First-principles data

Ta3Ir2NiZnAl2 [#38] | r2SCAN | electronic mean free path at room temperature 4.470 nm
SrPtSb [#194] | r2SCAN | electronic mean free path at room temperature 3.487 nm
TaAg2In [#216] | r2SCAN | electronic mean free path at room temperature 5.043 nm
Zr3Ir2NiZnAl2 [Amm2], on the lattice of Ti3Ir2NiZnAl2 | PBEsol | electronic mean free path at room temperature 4.741 nm
La2CuAu [#38] | r2SCAN | electronic mean free path at room temperature 5.367 nm
BaSrMg [#216] | r2SCAN | electronic mean free path at room temperature 2.466 nm
Li3Ga [#225] | PBEsol | electronic mean free path at room temperature 6.745 nm